{"formula": "Si(100)-(2×1) with the dangling bond of every dimer atom saturated by one H", "case": "Cl atom (bonded to Al; one of 3 alike) of intact adsorbed AlCl3, coverage 0.85 per nm²", "xc": "r²SCAN ΔSCF on r²SCAN+rVV10 geometries", "remark": "not checked against measurements", "Cl 2p3/2 binding energy minus that of Cl bonded to Al in gaseous AlCl₃ [eV]": -2.51, "ΔBE_initial(Cl 2p3/2) vs. Cl bonded to Al in AlCl₃(g) [eV]": -0.79, "core-hole screening part of the Cl 2p3/2 CLS relative to Cl bonded to Al in an isolated AlCl₃ molecule [eV]": -1.72}
{"formula": "SiO₂(101) (α-cristobalite, single SiOH: 4.9 nm⁻²)", "case": "Cl atom (in Cl2HHfS; bonded to Hf; one of 2 alike) of the adsorbed product of the step O-HfCl3* + H2S → O-HfCl2(SH)* + HCl (earlier: HfCl4 binds at O-H and loses Cl as HCl), coverage 0.61 per nm²", "xc": "HSE06 ΔSCF on r²SCAN+rVV10 geometries", "remark": "not checked against measurements; the product may have lower forms", "Cl 2p3/2 binding energy minus that of Cl bonded to Hf in gaseous HfCl₄ [eV]": -1.50}